Simulation summary

| Formula | System | Functional | Remark | Lower-bound log₁₀ uptake-rate ratio, oxidised Co/SiO2, at 550 °C | Upper limit of the common logarithm of the ratio of the uptake rate on oxidized cobalt to that on SiO2 at 550 °C |
|---|---|---|---|---|---|
| wurtzite CoO(0001) with 5.7 bridging OH per nm² (a model of cobalt's native oxide) versus amorphous SiO2 with 4.1 OH per nm² | initial uptake of MoOF4 with no inhibitor, precursor at 10 Pa | transition-state theory on rev-vdW-DF2//r2SCAN+rVV10 (no better than guessing on published processes) | this method missed its lab check on sticking probabilities; first steps on ideal surfaces, not a film's selectivity; one patch of a glass that a learned potential made; the limits are for a further step that takes 1 s or no time; the slab has a lower form; this approach missed its lab check on selectivity; this method nearly closes the oxide's gap; uptake on oxidised Co may be too high | -0.9 | 2.1 |